DFT results

## Pd5Al7 (No. 107)
DFT (PBEsol) results
D(E) averaged from about 0.4 eV below to about 0.4 eV above EF: 0.329 states/eV per atom